First-principles data

PBEsol predicts that S substituting for C in LuB2C (Pbam) (1 in 8) has a substitution energy of 1.65 eV. HSE06 gives Nb_Hf in HfZrN2 (Pmmn, no. 59) (1 of 8 replaced) a near-Fermi-level density of states (DOS, window half-width ≈ 0.4 eV) of 0.215 states/eV per atom. PBEsol gives KNaCuS2 (Cmc21, no. 36) a volume per atom of 21.5 Å³ per atom. LDA gives Sc4GeC2Bi (P-6m2, no. 187) a near-Fermi-level density of states (DOS, window half-width ≈ 0.4 eV) of 0.307 states/eV per atom. HSE06 gives CdZn2Te3(010) (Imm2, no. 44) (slab thickness = 13.2 Å) a surface energy γ of 0.26 J/m2. PBEsol gives MoPtPdNi(110) (P4mm, no. 99) (slab thickness = 7.7 Å) a near-Fermi-level density of states (DOS, window half-width ≈ 0.2 eV) of 1.218 states/eV per atom. MACE-MPA-0 (machine-learned potential) gives NiAu5In4 (C2/m, no. 12) a ΔEf of -0.16 eV/atom. vdW-DF-C09 gives Sb12Se2Te21 (R3, no. 146) (middle pair) (remark: doubtful: it includes the strain energy of another functional's geometry) a pair association energy (negative favors association) of -0.333 eV. PET-OMat-S (machine-learned potential) predicts that the (110) surface of MnFe2B (I-4) (11.8 Å film) has a surface energy γ of 2.46 J/m2. r2SCAN predicts that a (11-20) film of Zr2InN (about 10 Å thick (on the ordered crystal's own axes), with Bi for the outermost In) has a near-Fermi-level density of states (DOS, window half-width ≈ 0.2 eV) of 0.451 states/eV per atom. r²SCAN+D3(BJ) gives ZrTi2SnSe8 (C2/m, no. 12) an average spacing between adjacent layers of 6.079 Å. r2SCAN gives S_Se (site 2 of 3) in HgZn5Se3Te3 (P3m1, no. 156) (1 of 12 replaced) a cell parameter a of 4.211 Å, a cell parameter along the c axis of 20.76 Å, a mean dopant-site bond length (CN = 4) of 2.432 Å and a volumetric strain based on volume per atom of -0.537 %. PBEsol predicts that the (11-20) surface of KPF6 (R-3) (11.0 Å film) has an electron affinity χ of 1.89 eV. LDA predicts that MgLa2Ge2 (P4/mbm, no. 127) has a near-Fermi-level density of states (DOS, window half-width ≈ 0.4 eV) of 0.399 states/eV per atom. LDA gives Sr2Zr3O8 (C2/m, no. 12) (remark: doubtful: it includes the strain energy of another functional's geometry) a ΔEf of -3.76 eV/atom. PBEsol predicts that Co_Rh in Ir2RhGa4 (I4/mmm, no. 139) (1 of 4 replaced) has a near-Fermi-level density of states (DOS, window half-width ≈ 0.4 eV) of 0.445 states/eV per atom. WC predicts that Fe3In (P63/mmc) has a near-Fermi-level density of states (DOS, window half-width ≈ 0.2 eV) of 0.639 states/eV per atom, a spin polarisation near the Fermi level of -45.27 % and a maximum spin magnetic moment on a single atom of 2.271 μ_B. r²SCAN+SOC gives Mg3IrAu2(101) (P4/mmm, no. 123) (slab thickness = 15.0 Å) a near-Fermi-level density of states (DOS, window half-width ≈ 0.2 eV) of 0.388 states/eV per atom. PBEsol gives CsHgInCl6(11-20) (P312, no. 149) (slab thickness = 13.5 Å) a calculated direct band gap of 2.957 eV. r2SCAN gives NbW (Amm2, no. 38) a ΔEf of -0.04 eV/atom. r2SCAN predicts that a neutral Sn vacancy (next to 1 C) in Sn3Si3CGe5 (Cm) (36-atom cell, from the pure elements) has an energy of formation of 2.52 eV. PBEsol gives Sc3Zn4Al2(001) (C2/m, no. 12) (slab thickness = 21.8 Å) a work function of 3.88 eV. HSE06 gives Ge_In in MgIn2Ga9 (P4/mmm, no. 123) (1 of 8 replaced) (remark: doubtful: it includes the strain energy of another functional's geometry) a substitution energy of 0.35 eV. WC predicts that Au_Ag (site 2 of 4) in Ag4HgGe2S7 (Cc, no. 9) (1 of 8 replaced) has a substitution energy of 0.40 eV.